Simulation summary

1. (11-20) RhPt surface in #166, 9.5 Å film: GGA-PBEsol average nearest-neighbor distance 2.640 Å, geometric slab thickness excluding atomic radii 8.011 Å, shortest interatomic distance 2.605 Å
2. AlIn5Se6, nanosheet: PBE+D3 (remark: doubtful: it includes the strain energy of another functional's geometry) heat of formation -0.51 eV/atom